formula; symmetry; method; result
BaSr2RhIn; P4/mmm; r2SCAN; "electrons per atom (filled shells, Ba 5p) 6.0; band centre from the Fermi level (filled shells, Ba 5p) -14.91 eV; electrons per atom (filled shells, Rh 4d) 8.9; band centre from the Fermi level (filled shells, Rh 4d) -1.88 eV; electrons per atom (filled shells, In 5s) 1.5; band centre from the Fermi level (filled shells, In 5s) -5.25 eV"
ZnC4O4·2H2O; C2/c; r2SCAN; "electrons per atom (filled shells, O 2p) 4.9; band centre from the valence band top (filled shells, O 2p) -3.25 eV"